ReSeTe, two-dimensional crystal | DFT (PBE) | density of electronic states g(E) within roughly 0.2 eV on either side of the Fermi level: 0.772 states/eV per atom
CrFePdPt (Pmm2, #25) | DFT (PBEsol) | volume: 13.4 Å^3/atom
AsGa3NP (P3m1, #156) | revTPSS | density of electronic states g(E) within roughly 0.2 eV on either side of the Fermi level: 0.088 states/eV per atom
CHfWZr (P-6m2, #187), [0001] axis strained uniaxially by -2% | DFT (r2SCAN) | mean transverse strain ε_trans: 0.497 %